According to WC, In substituting for Ta in Ta2O5 in Cmmm (1 in 12) has a calculated maximum gap around the Fermi energy of 2.458 eV and a calculated gap between the highest occupied and lowest unoccupied levels of 0.000 eV. In experiments on undoped Ta2O5 (phase not stated), the band gap is 3.85 eV (crystalline). At the r2SCAN level, Al_C in rubidium carbodiimide (Rb2CN2) in C2/m (substitution level 1/7) shows a total magnetization of the cell of 1 μB and a largest local magnetic moment (spin contribution) of 0.386 μB. According to HSE06, ScZn2 in P6_3/mmc has an average volume per atom of 17.1 Å3/atom. At the BEEF-vdW level, Te_Zn in zinc oxide (ZnO) (substitution level 1/18) shows a substitution energy of 4.12 eV. According to LDA, Se_Te^{0} (site 1 of 4) in ordered Hf0.6Zr0.4Se1.2Te0.8 in P3m1 (45-atom supercell) has a DOS near EF (about ±0.4 eV) of 0.252 states/eV per atom. At the LAK level, Nb_Ti (site 5 of 5) in Ti5Ga11 in P4mm (20% Nb-doped) shows a DOS near EF (about ±0.4 eV) of 0.348 states/eV per atom. At the optB88-vdW level, the (100) Zr5Ru surface in C2/m (t_film = 5.1 Å) shows a DOS near EF (about ±0.2 eV) of 1.387 states/eV per atom. According to PBEsol, the (001) ordered Sb2Se1.5Te1.5 surface in Immm (t_film = 10.8 Å) has a surface energy γ of 0.23 J/m2.